DFT results

[r²SCAN] Ho2O6Rb3Tb in C2/m, #12: number of electrons in occupied 4p states per Rb atom = 5.9, band center ε_4p − E_VBM of occupied Rb states = -9.99 eV, number of electrons in occupied 5d states per Tb atom = 1.3, band center ε_5d − E_VBM of occupied Tb states = -1.62 eV, number of electrons in occupied 5d states per Ho atom = 1.3, band center ε_5d − E_VBM of occupied Ho states = -1.61 eV
[r²SCAN] FePd13 in C2/m: number of electrons in occupied 3d states per Fe atom = 6.3, normalized first moment of the occupied Fe 3d projected density of states about EF = -4.08 eV, number of electrons in occupied 4d states per Pd atom = 9.3, normalized first moment of the occupied Pd 4d projected density of states about EF = -2.53 eV
[r²SCAN] AlLaY2 in Amm2, #38: number of electrons in occupied 5d states per La atom = 2.6, normalized first moment of the occupied La 5d projected density of states about EF = -1.36 eV, number of electrons in occupied 4f states per La atom = 0.1, normalized first moment of the occupied La 4f projected density of states about EF = -0.86 eV, number of electrons in occupied 4d states per Y atom = 2.0, normalized first moment of the occupied Y 4d projected density of states about EF = -1.19 eV
[r²SCAN] CaGeIr in P4/nmm, #129: number of electrons in occupied 5d states per Ir atom = 8.2, normalized first moment of the occupied Ir 5d projected density of states about EF = -3.20 eV, number of electrons in occupied 4s states per Ge atom = 1.5, normalized first moment of the occupied Ge 4s projected density of states about EF = -9.35 eV, number of electrons in occupied 4p states per Ge atom = 3.3, normalized first moment of the occupied Ge 4p projected density of states about EF = -3.59 eV
[r²SCAN] CuLaSi in I41md, #109: number of electrons in occupied 3p states per Si atom = 3.3, normalized first moment of the occupied Si 3p projected density of states about EF = -2.16 eV
[r2SCAN+rVV10] GaTeCl in Pnnm: number of electrons in occupied 4s states per Ga atom = 1.1, band center ε_4s − E_VBM of occupied Ga states = -6.56 eV, number of electrons in occupied 4p states per Ga atom = 1.8, number of electrons in occupied 5s states per Te atom = 1.7, band center ε_5s − E_VBM of occupied Te states = -10.37 eV, number of electrons in occupied 5p states per Te atom = 4.1
[r2SCAN+rVV10] AsHSe4Tl2 in P1, #1: number of electrons in occupied 1s states per H atom = 0.6, band center ε_1s − E_VBM of occupied H states = -5.56 eV, number of electrons in occupied 4p states per Se atom = 4.3, band center ε_4p − E_VBM of occupied Se states = -2.48 eV
[r2SCAN+rVV10] Ba3Pd in Cmcm, #63: number of electrons in occupied 5p states per Ba atom = 6.0, normalized first moment of the occupied Ba 5p projected density of states about EF = -14.40 eV, number of electrons in occupied 4d states per Pd atom = 9.7, normalized first moment of the occupied Pd 4d projected density of states about EF = -2.79 eV